Calculated properties

## gas-phase electron-impact dissociative ionization e + CF3OCF=CF2 → CF3OCFCF⁺ + F + 2e, parent molecule: perfluoro(methyl vinyl ether)
r2SCAN-D4//ωB97X-D3(BJ) results
remark: a ground state's spin is unsure
0 K thermochemical limit for the reaction: 14.53 eV

## reaction 3 [Al(N(CH3)2)3]2(g) + Ru(tmm)(CO)3(g) → RuAl6(s) + 53/6 HN(CH3)2(g) + 55/6 CH3NCH2(g) + 4/3 CH3CCH(g) + 3 CO(g) + 1/2 H2(g), tmm: trimethylenemethane
r2SCAN+rVV10//rev-vdW-DF2 results
remark: this method missed its lab check, putting depositions too far uphill
electronic reaction energy ΔEr: 25.04 eV
reaction Gibbs energy at 200 °C with all gaseous species at partial pressures of 1 bar: 8.52 eV
reaction Gibbs energy at 300 °C with all gaseous species at partial pressures of 1 bar: 5.38 eV
reaction Gibbs energy at 400 °C with all gaseous species at partial pressures of 1 bar: 2.26 eV

## vacuum-separated HfO2 (001) slab containing 2 cation planes and constructed from the non-centrosymmetric orthorhombic structure (space group Pca2_1), P along c, adsorption of 1 OH⁻ on the P+ surface and 1 H⁺ on the P− surface per 26 Å²
one-shot HSE06 on r2SCAN+rVV10 orbitals and geometries results
remark: this method missed its lab check; sensitive to the arrangement of H; the k-mesh can miss a band edge
bulk-referenced ionization potential of the positively polarized surface: 7.79 eV
bulk-referenced ionization potential of the negatively polarized surface: 7.48 eV

## OH-terminated amorphous SiO2 (4.1 OH nm⁻²), band of the antisymmetric Si-O stretch of O bonded to two Si (one mode per cell) at the reacting site after the step O-H* + Si(nPr)Cl3 → O-Si(nPr)Cl2* + HCl, cell area 1.5 nm²
PBEsol results
remark: such values missed their lab check in r2SCAN+rVV10; one small patch, and a learned potential made the glass; the product may have lower forms
band position (harmonic approximation): 1119 cm-1